DFT results

- Ga4GeSb2Se (I-42m), temperature: 600, bands: hse06, doping: 19: Boltzmann transport at a constant relaxation time (r²SCAN's bands fitted to HSE06's, with spin-orbit coupling) Seebeck coefficient at 600 K and an electron concentration of 10¹⁹ cm⁻³ in the constant relaxation time approximation -209 μV/K, electron conductivity effective mass at 600 K and a carrier concentration of 10¹⁹ cm⁻³ 0.14 mₑ, n-type complexity factor Nv*K* at 600 K and n = 10¹⁹ cm⁻³ 2.3, power factor S²σ at optimal electron doping at 600 K for a relaxation time of 10 fs 11.6 μW/(cm K²), maximum n-type power factor along the best axis at 600 K (τ = 10 fs) 12.2 μW/(cm K²), n-type power factor anisotropy at 600 K (best-axis peak over worst-axis value at the same doping) 1.2
- Na2PdO2 (Immm), temperature: 600, bands: hse06, doping: 19: Boltzmann transport at a constant relaxation time (r²SCAN's bands fitted to HSE06's, with spin-orbit coupling) Seebeck coefficient at 600 K and an electron concentration of 10¹⁹ cm⁻³ in the constant relaxation time approximation -477 μV/K, electron conductivity effective mass at 600 K and a carrier concentration of 10¹⁹ cm⁻³ 1.09 mₑ, n-type complexity factor Nv*K* at 600 K and n = 10¹⁹ cm⁻³ 2.6, power factor S²σ at optimal electron doping at 600 K for a relaxation time of 10 fs 32.4 μW/(cm K²), maximum n-type power factor along the best axis at 600 K (τ = 10 fs) 67.0 μW/(cm K²), n-type power factor anisotropy at 600 K (best-axis peak over worst-axis value at the same doping) 9.1